DFT results

At the scalar-relativistic r2SCAN level, an isolated pair of neutral Sc and In atoms (lowest electronic state found, spin-unrestricted) shows an expectation value of the total spin-squared operator S² at r = 1.3 Å of 6.01, an expectation value of the total spin-squared operator S² at r = 1.4 Å of 6.01, an expectation value of the total spin-squared operator S² at r = 1.5 Å of 6.01, an expectation value of the total spin-squared operator S² at r = 1.6 Å of 2.03, an expectation value of the total spin-squared operator S² at r = 1.8 Å of 2.04 and an expectation value of the total spin-squared operator S² at r = 2 Å of 2.08.
According to r2SCAN+rVV10, the reaction Si-O + H2O → Si-OH + H-O of one molecule with one Si-O bond in non-crystalline Na2Si2O5 (one representative 1.56 Å bond forming angles of 112°, 113° and 144° at O, with 4 O ligands on the attacked Si and 1 Si and 3 Na on the leaving O) (remark: barely checked against measurements; a learned potential made the glass; other bonds change too; probably about 0.2 eV too low, to judge by coupled cluster on molecules; the search is unsure in glasses with a metal; includes the molecule's move from another atom, where it may react more easily; the attacked bond doesn't fully break) has an activation barrier ΔE‡ referenced to the molecule's most stable precursor state at the bond of 1.52 eV.
At the a collision-limit estimate on CCSD(T)//PBE0-D3(BJ) level, the gas-phase reaction SnH3(NMe2) → SnH2(NMe2) + H (remark: not checked against measurements) shows a maximum possible log10 k∞ at 200 °C, k∞ in s⁻¹ of -16.5, a maximum possible log10 k∞ at 300 °C, k∞ in s⁻¹ of -10.7 and a maximum possible log10 k∞ at 400 °C, k∞ in s⁻¹ of -6.6.
According to BEEF-vdW on rescaled rev-vdW-DF2 geometries, F substituting for one Si atom at a depth of 3.0 Å in Si-terminated NiSi2(111) (F shifts off the site during geometry optimization) (remark: the same calculation in rev-vdW-DF2 missed its lab check on pure metals) has a F_Si defect formation energy with chemical potentials fixed by gas-phase HF minus ½ H2 for F and the elemental solid for Si of 1.38 eV and a segregation energy ΔE_seg referenced to a like site 4.6 Å beneath the surface (negative values favour this site) of -0.31 eV.
At the ωB97M-V/SMD//B3LYP-D4 level, H3PO4-promoted hydrolytic cleavage of the Si–N bond of Si(NHSiH3)(OSiH3)(OH)-NHSiH3 (a cluster representing silicon oxynitride) in water (explicit solvation by 3 further H2O, 1 mol dm⁻³ etchant, by an associative mechanism) (remark: this method missed its lab check; the change with temperature is unreliable; ωB97M-V's Si-N barriers are far below those from measured etch rates) shows a ΔG‡ at 80 °C (maximum rise in G from the reactants or any prior minimum) of 63.6 kJ/mol, a log10 of the reaction rate per bond in 1/s from the Eyring equation at 80 °C with 1 M etchant of 3.5, a ΔG‡ at 160 °C (maximum rise in G from the reactants or any prior minimum) of 81.7 kJ/mol and a log10 of the reaction rate per bond in 1/s from the Eyring equation at 160 °C with 1 M etchant of 3.1.
At the r2SCAN meta-GGA level, a Ga atom (bonded to 4 O; 3.46 Å from the defect) at an O vacancy (charge +2; the missing O was bonded to 2 In and 1 Zn; nearest metals In at 2.2 Å, Zn at 2.4 Å, In at 2.4 Å, In at 3.1 Å and Zn at 3.2 Å) in amorphous mixed oxide of indium, gallium and zinc in the atomic proportions 2:1:1 (remark: such values missed their lab check; a learned potential made the glass) shows a C_Q(⁷¹Ga) of 26.3 MHz and an EFG tensor asymmetry of 0.20.
According to RPBE//rev-vdW-DF2, *AlH(CH3) → *Al(CH3) + *H on Al3Ti(110) (Al-terminated) has an E_a from the adsorbed reactant of 0.38 eV.
At the DFT-LDA level, a stack of α-In2Se3 (fourfold side down), α-In2Se3 (fourfold side down) and α-In2Se3 (fourfold side up) (bottom to top) in AbBcA CbBaC AcBbA stacking (stacking listed bottom to top, anions in uppercase) (remark: not checked against measurements) shows a unit-cell parameter frozen at the single-layer value of 3.982 Å.
At the PBEsol (partly with r2SCAN force constants) + T-matrix and Boltzmann transport level, P incorporated on the In sublattice in bixbyite In2O3 (In site with C2 symmetry, charge state +2, free-carrier scattering neglected) (remark: the same calculation in r2SCAN missed its lab check on dopants that give free carriers; the defect's scattering is probably a little low) shows a critical defect concentration for a 10% drop in κ_L at 300 K of 1.2e+19 cm^-3 and a critical defect concentration for a 50% drop in κ_L at 300 K of 2.2e+20 cm^-3.
At the ωB97M-V//ωB97X-D3(BJ) level, the reactant complex for gas-phase abstraction from Ga(C2H5)3 by OH to give Ga(CH3CH)(C2H5)2 and H2O (multiplicity = 2) (remark: not checked against measurements) shows a H(298 K) − ΣH(free reactants, 298 K) of -190.4 kJ/mol.
At the rev-vdW-DF2 level, solid Pd(C8H8NO)2 (C8H8NO has SMILES CC([O-])=Cc1ccccn1) (P21/c phase, molecular solid, 2 formula units in each primitive cell) (remark: this method missed its lab check on differences between like compounds; this functional's sublimation energies depend on the pseudopotentials) shows an electronic sublimation energy (no vibrational corrections) of 148.7 kJ/mol, an enthalpy change on sublimation at 298 K of 145.0 kJ/mol, an E(unrelaxed isolated molecule) − E(crystal per molecule) of 152.6 kJ/mol and a monomer relaxation energy E(optimized) − E(crystal geometry) of -3.9 kJ/mol.
At the r2SCAN meta-GGA level, Ba-substituted polar orthorhombic ZrO2 with Ba on 3.12% of cation sites and 1.56% of the O sites vacant to compensate it (coherently strained (111) film, -1% biaxial, disorder represented by one Zr31BaO63 quasirandom cell, single ferroelectric domain, 1-axis long, 3-axis parallel to the fluorite-referenced polarization) (remark: not checked against measurements) shows a piezoelectric tensor element e33 of -1.66 C m⁻², a piezoelectric tensor element e31 of -1.64 C m⁻², a piezoelectric tensor element e32 of -2.11 C m⁻², a piezoelectric tensor element e15 of -0.26 C m⁻² and a piezoelectric tensor element e24 of 0.66 C m⁻².
At the LAK level, NbNi3 (Pmmn) (r2SCAN structure, axes a < c < b) shows a v_F (Fermi-surface average) of 3.25 ×10⁵ m/s.
According to r2SCAN meta-GGA, an O atom (bonded to 1 In, 1 Ga and 2 Zn at 1.91 to 2.27 Å) in a-InGaZnO4 at a low density of 5.24 g/cm³ (defect-free, melt-quenched sample 6) (remark: such values missed their lab check; a learned potential made the glass) has a ¹⁷O quadrupole coupling C_Q (eQV_zz/h) of -3.76 MHz and an EFG tensor asymmetry of 0.17.
According to HSE06-D3(BJ)//r2SCAN+rVV10, pentakis(dimethylamido)tantalum adsorbed on a full inhibitor layer of (dimethylamino)trimethylsilane (bound by SiMe3(NMe2) + H* → SiC3H9* + C2H7N; 2.8 per nm²), less one molecule per cell, on amorphous SiO2 surface with an OH density of 4.1 nm⁻² (1.45 nm² of surface per supercell) (remark: not checked against measurements; one patch of a glass that a learned potential made; the slab has a lower form) has an E_ads of the molecule (negative = bound) of -0.79 eV.
According to transition-state theory on r2SCAN+rVV10, the reaction C5H7O2* + H2 → Hacac + H* at a full inhibitor layer of acetylacetone (enol) (bound by Hacac → C5H7O2* + ½ H2; 3.3 per nm²) on clean Mo(110) (supercell area 1.54 nm², p_gas = 10 Pa) (remark: this method missed its lab check on layers' densities and losses; the loss may only thin the layer) has a log10 of the net rate per site in s⁻¹ at 150 °C, ignoring competing reactions of -6.8, a log10 of the net rate per site in s⁻¹ at 250 °C, ignoring competing reactions of -4.1, a log10 of the net rate per site in s⁻¹ at 350 °C, ignoring competing reactions of -2.9 and a log10 of the net rate per site in s⁻¹ at 450 °C, ignoring competing reactions of -2.2.